First-principles data

AlN(10-10), with one NH2 on each top Al and one H on each top N, C atom (bonded to 3 H and N; one of 8 alike) of intact adsorbed Hf(NMe2)4, coverage 1.08 per nm²
functional: r2SCAN on r2SCAN+rVV10 geometries
ground-state Bader charge of C: 0.40 e
Bader charge of C with the core hole (hole charge included): -0.74 e
adsorbate Bader electron gain in the core-hole state (overstates charge transfer): 0.09
spread of the C 1s initial-state shifts across like atoms (highest minus lowest): 0.69 eV

gallium zinc oxide (amorphous, 1 Ga per 2 Zn), Ga atom (bonded to 5 O; 3.25 Å from the defect) at an O vacancy holding one H (charge +1; as H on metal; the missing O was bonded to 1 Ga and 2 Zn; nearest metals Ga at 1.7 Å, Zn at 1.9 Å, Zn at 3.3 Å, Zn at 3.3 Å and Ga at 3.3 Å)
functional: HSE06 on r2SCAN geometries
remark: such values missed their lab check; a learned potential made the glass; the sign means little, as η is near 1
gallium-71 quadrupolar coupling C_Q: -27.7 MHz

abstraction ScCl₃(g) + GeH₃(g) → ScCl₂(g) + GeH₃Cl(g)
functional: ωB97X-D3(BJ)
internuclear separation of the reacting Sc–Cl bond in the first reactant: 2.27 Å
first-reactant Mayer bond order for the Sc–Cl bond that undergoes reaction: 1.09
Hirshfeld partial charge on the Sc atom of the first reactant: 0.70 e

polar orthorhombic (Pca21) HfO2 with Sn on 6.25% of the cation sites, (001) film at 0% biaxial strain, one quasi-random Hf30Sn2O64 cell, lowest unconstrained path found for polarization reversal in 32 formula units
functional: HSE06 on r2SCAN+rVV10 geometries
remark: not checked against measurements
polarization switching barrier: 42.9 meV per formula unit